Formula	Symmetry	experiment	Theory	Remark	Result
Nb5P4	I4/m	-	r2SCAN meta-GGA	-	mean atomic volume 18 Å³ per atom
(0001) PuNi3-type GdCo3 surface	-	-	RPBE	-	adsorption energy of atomic hydrogen at the GGA-RPBE level -0.89 eV; adsorption energy of atomic nitrogen at the GGA-RPBE level -1.42 eV; hydrogen adsorption energy minus nitrogen adsorption energy calculated with the RPBE functional 0.53 eV
Li2SO4	#122	Li2SO4 (P21/c): density = 2.22 g/cm³ (given as specific gravity)	r2SCAN meta-GGA	-	density 2.48 g/cm3; cohesion energy 4.52 eV per atom
Ru2Rh2Ga3Sn2	#65	-	r2SCAN meta-GGA	-	E_f -0.4 eV per atom
La2PCl2	#166	-	vdW-DF3-opt2	-	magnetization M 0.0 μB per atom
Sn-doped GaSb (10^17.4 cm⁻³) grown at 600 °C with an anion share of 0.5	-	-	VASP (PBEsol with hybrid band edges)	-	log₁₀ of the valence-band hole concentration in cm⁻³ 18.22; common logarithm of the compensating charge per cubic centimetre 15.33; supersaturation Δμ -0.653 eV
SmRhO3	Pnma	-	HSE06 hybrid DFT	4f levels left out	computed energy gap 2.4 eV
Am2O2(CN2)	#164	-	r2SCAN meta-GGA	-	density 8.71 g/cm3; E_hull (compound itself excluded from the hull) -64 meV/atom; cohesion energy 5.86 eV per atom